Calculated properties

PBEsol on r2SCAN geometries run on RhSi (Pnma), Os on Si's site, rich limits set by the pure elements or spontaneous vacancies, ignoring other compounds (remark: not checked against measurements) finished: solution energy (Rh-rich, Os from bulk Os) = 2.90 eV, solution energy (Si-rich, Os from bulk Os) = 4.67 eV
RPBE on r2SCAN geometries run on Ti2N (P4_2/mnm), Rh incorporated on the Ti sublattice (Rh_Ti) (remark: not checked against measurements) finished: solution energy (against bulk Rh and bulk Ti) = 1.95 eV
r2SCAN run on TaC (Fm-3m), interstitial He, most stable site, He next to 4 C and 4 Ta, He taken from He gas (remark: not checked against measurements) finished: solution energy (without zero-point energy) = 5.94 eV, solution energy (with zero-point energy) = 6.07 eV
PBE0-D3(BJ) on r2SCAN+rVV10 geometries run on glassy TiSi2O6, one H2O molecule, lowest-energy interstitial site of one cell, centre 2.28 Å from the nearest pristine host atom, shortest contact with the host H···O 1.63 Å (remark: not checked against measurements; a learned potential made the glass; bonds of the glass change) finished: solution energy (from the free gas, negative if bound) = -1.31 eV
optB86b-vdW on r2SCAN geometries run on AlOs (Pm-3m), Na incorporated on the Al sublattice (Na_Al) (remark: not checked against measurements) finished: solution energy (against bulk Na and bulk Al) = 4.56 eV
PBEsol on r2SCAN geometries run on Ir interstitial in a-ZrO2, charge +2, Fermi level at the gap centre, ⟨lowest-energy site⟩ averaged over the simulation cells (remark: not checked against measurements; a learned potential made the glass) finished: solution energy (against bulk Ir) = 2.76 eV, solution energy (against a free Ir atom) = -5.61 eV
PBEsol on r2SCAN geometries run on MoP (P-6m2), Y incorporated on the Mo sublattice (Y_Mo), rich limits from the elemental reference phases or the onset of spontaneous vacancy formation, neglecting secondary compound phases (remark: not checked against measurements) finished: solution energy (Mo-rich, Y from bulk Y) = 0.59 eV, solution energy (P-rich, Y from bulk Y) = -0.93 eV
r2SCAN+rVV10 on rescaled r2SCAN geometries run on NbC (Fm-3m), F trapped at a vacancy of Nb, F next to 5 Nb and 7 C, host C displaced off the lattice sites, including the vacancy's formation, F taken from HF with release of H2, removed Nb referred to the pure element (remark: not checked against measurements; the defect's cell may have distorted, which slightly raises its energy) finished: solution energy (without zero-point energy) = 5.18 eV, solution energy (with zero-point energy from r2SCAN) = 5.11 eV
PBEsol on r2SCAN geometries run on RuAl (Pm-3m), Ir on Ru's site (remark: not checked against measurements) finished: solution energy (against bulk Ir and bulk Ru) = -0.85 eV
r2SCAN run on an extra Au atom in amorphous HfSiO4, charge +2, Fermi level at mid-gap, mean over cells' lowest sites (remark: not checked against measurements; a learned potential made the glass) finished: solution energy (against bulk Au) = 3.66 eV, solution energy (against a free Au atom) = 0.23 eV
RPBE on rescaled r2SCAN geometries run on Al2Pt (Fm-3m), one Ar atom captured by the Al monovacancy, Ar surrounded by 4 Pt and 6 Al, including the cost of creating the vacancy, relative to gas-phase Ar and pure elemental Al (remark: not checked against measurements) finished: solution energy (without zero-point energy) = 5.90 eV, solution energy (with zero-point energy from r2SCAN) = 5.93 eV
RPBE on rescaled r2SCAN geometries run on ZrN (Fm-3m), He trapped at a vacancy of Zr, He next to 6 N, including the vacancy's formation, He taken from He gas, removed Zr referred to the pure element (remark: not checked against measurements) finished: solution energy (without zero-point energy) = 3.16 eV, solution energy (with zero-point energy from r2SCAN) = 3.24 eV
optB86b-vdW on r2SCAN geometries run on IrSi (Pnma), Os incorporated on the Si sublattice (Os_Si), rich limits from the elemental reference phases or the onset of spontaneous vacancy formation, neglecting secondary compound phases (remark: not checked against measurements) finished: solution energy (Ir-rich, Os from bulk Os) = 2.36 eV, solution energy (Si-rich, Os from bulk Os) = 3.65 eV
RPBE on r2SCAN geometries run on WC (P-6m2), Cd incorporated on the C sublattice (Cd_C), rich limits from the elemental reference phases or the onset of spontaneous vacancy formation, neglecting secondary compound phases (remark: not checked against measurements) finished: solution energy (W-rich, Cd from bulk Cd) = 10.66 eV, solution energy (C-rich, Cd from bulk Cd) = 11.07 eV
optB86b-vdW on r2SCAN geometries run on NbN (P-6m2), La on Nb's site, rich limits set by the pure elements or spontaneous vacancies, ignoring other compounds (remark: not checked against measurements) finished: solution energy (Nb-rich, La from bulk La) = 3.78 eV, solution energy (N-rich, La from bulk La) = 1.11 eV
PBEsol on r2SCAN geometries run on K interstitial in a-Ta75Si25, relaxed from the largest voids, site-averaged (remark: not checked against measurements; a learned potential made the glass) finished: solution energy (against bulk K) = 6.10 eV
RPBE on r2SCAN geometries run on Hf (P6_3/mmc), K on a lattice site (K_Hf) (remark: not checked against measurements) finished: solution energy (against bulk K) = 3.85 eV
RPBE on r2SCAN geometries run on TiRu (Pm-3m), Rh incorporated on the Ru sublattice (Rh_Ru), rich limits from the elemental reference phases or the onset of spontaneous vacancy formation, neglecting secondary compound phases (remark: not checked against measurements) finished: solution energy (Ru-rich, Rh from bulk Rh) = -0.06 eV, solution energy (Ti-rich, Rh from bulk Rh) = -1.54 eV
PBEsol on r2SCAN geometries run on TiSi2 (Cmcm), La incorporated on the Ti sublattice (La_Ti), rich limits from the elemental reference phases or the onset of spontaneous vacancy formation, neglecting secondary compound phases (remark: not checked against measurements) finished: solution energy (Ti-rich, La from bulk La) = 3.35 eV, solution energy (Si-rich, La from bulk La) = 1.34 eV
RPBE on r2SCAN geometries run on TiB2 (P6/mmm), Ir incorporated on the B sublattice (Ir_B) (remark: not checked against measurements; may not be converged with the cell's size) finished: solution energy (against bulk Ir and bulk B) = 6.07 eV
r2SCAN run on sp²-bonded a-BN with one extra Rh atom, charge state 0, ground-state site in each structural model, averaged over models (remark: not checked against measurements; the glass is a bond-switching model; the guest binds to a flaw of the glass in some cells; the glass settled further in some cells) finished: solution energy (against bulk Rh) = 1.18 eV, solution energy (against a free Rh atom) = -4.23 eV
r2SCAN run on MoN (Pnma), Ta incorporated on the Mo sublattice (Ta_Mo), rich limits from the elemental reference phases or the onset of spontaneous vacancy formation, neglecting secondary compound phases (remark: not checked against measurements; the perfect host can distort, which makes this less sure) finished: solution energy (Mo-rich, Ta from bulk Ta) = -1.17 eV, solution energy (N-rich, Ta from bulk Ta) = -2.20 eV
DD-PBE0 on r2SCAN geometries run on Pd-atom interstitial in amorphous SiCN:H film material with hydrogen concentration of 39 at.%, charge -1, Fermi level at the gap centre, ⟨lowest-energy site⟩ averaged over the simulation cells (remark: not checked against measurements; the glass is a bond-switching model) finished: solution energy (against a free Pd atom) = -0.81 eV
r2SCAN run on TaN (P-62m), Zn on Ta's site, the lowest of the inequivalent sites (remark: not checked against measurements; may not be converged with the cell's size) finished: solution energy (against bulk Zn and bulk Ta) = 3.14 eV
RPBE on r2SCAN geometries run on Ag interstitial in a-Ni50Ta50, relaxed from the largest voids, site-averaged (remark: not checked against measurements; a learned potential made the glass) finished: solution energy (against bulk Ag) = 1.53 eV, solution energy at the easiest hop's saddle (against bulk Ag) = 3.23 eV
optB86b-vdW on r2SCAN geometries run on Al2Au (Fm-3m), Re incorporated on the Au sublattice (Re_Au), rich limits from the elemental reference phases or the onset of spontaneous vacancy formation, neglecting secondary compound phases (remark: not checked against measurements) finished: solution energy (Au-rich, Re from bulk Re) = 1.92 eV, solution energy (Al-rich, Re from bulk Re) = 0.60 eV
optB86b-vdW on r2SCAN geometries run on AlTa2C (P6_3/mmc), Sn incorporated on the Ta sublattice (Sn_Ta) (remark: not checked against measurements) finished: solution energy (against bulk Sn and bulk Ta) = 3.99 eV
optB86b-vdW on r2SCAN geometries run on AlMo3 (Pm-3n), Sn incorporated on the Mo sublattice (Sn_Mo), rich limits from the elemental reference phases or the onset of spontaneous vacancy formation, neglecting secondary compound phases (remark: not checked against measurements) finished: solution energy (Mo-rich, Sn from bulk Sn) = 2.25 eV, solution energy (Al-rich, Sn from bulk Sn) = 1.94 eV
PBEsol on r2SCAN geometries run on W2C (P-31m), In on C's site, the lowest of the inequivalent sites (remark: not checked against measurements) finished: solution energy (against bulk In and diamond) = 7.57 eV
PBEsol on r2SCAN geometries run on an extra Co atom in amorphous SnO2, charge +2, Fermi level at mid-gap, mean over cells' lowest sites (remark: not checked against measurements; a learned potential made the glass; an electronic state is unsure) finished: solution energy (against bulk Co) = -2.01 eV, solution energy (against a free Co atom) = -7.83 eV
r2SCAN+rVV10 on r2SCAN geometries run on Mo interstitial in a-Al3O3N, charge +4, Fermi level at the gap centre, ⟨lowest-energy site⟩ averaged over the simulation cells (remark: not checked against measurements; a learned potential made the glass; the glass settled further in some cells) finished: solution energy (against bulk Mo) = 5.02 eV, solution energy (against a free Mo atom) = -0.97 eV
PBEsol on r2SCAN geometries run on Ru2Al3 (I4/mmm), Na on Ru's site (remark: not checked against measurements) finished: solution energy (against bulk Na and bulk Ru) = 3.39 eV